First-principles data

Cl-modified TiN(100) (5.6 Cl nm⁻² added to the bare surface), recoil ejection of TiCl from the surface, kick along the outward normal to the group TiCl as a whole, which has 5 Ti-N bonds to the surface and whose Ti lies 2.25 Å below the highest atom, 0.71 nm² cell at 0 K, one trajectory after a recoil of 8.294 eV by r2SCAN molecular dynamics -> restoring force on the TiCl group at t = 13.46 fs 3.03 eV/Å, restoring force on the TiCl group at t = 24.62 fs 4.24 eV/Å, restoring force on the TiCl group at t = 39.5 fs 3.78 eV/Å, restoring force on the TiCl group at t = 59.07 fs 2.35 eV/Å, restoring force on the TiCl group at t = 87.14 fs 1.31 eV/Å, restoring force on the TiCl group at t = 118.01 fs 0.71 eV/Å